Calculated properties

Calculations on BaCu$_2$O$_4$ (Cmmm) with r2SCAN yield an atomic volume of 15.7 Å³/atom.
With r2SCAN, we obtain for YNi$_6$Ge$_6$ (P6/mmm) an atomic volume of 13.7 Å³/atom.
Calculations on LaBiMgGeO$_6$ (R3) with r2SCAN+U yield an atomic volume of 11.8 Å³/atom.
Calculations on PbLu$_{15}$W$_7$TcO$_{48}$ (P1) with r2SCANh yield an atomic volume of 11.9 Å³/atom.